We ran HSE06 on r2SCAN+rVV10 geometries on perovskite-phase CaTiO3 with Sr occupying 1 of the Ca sites and Zr occupying 1 of the Ti sites in 8 formula units (single SQS, relaxed to zero stress) (remark: not checked against measurements; the perovskite cell's tilts and polarity may come from its cation order) and found that its relative energy ΔE referenced to 0.875 perovskite CaTiO3 and 0.125 perovskite SrZrO3 is 59.0 meV per formula unit.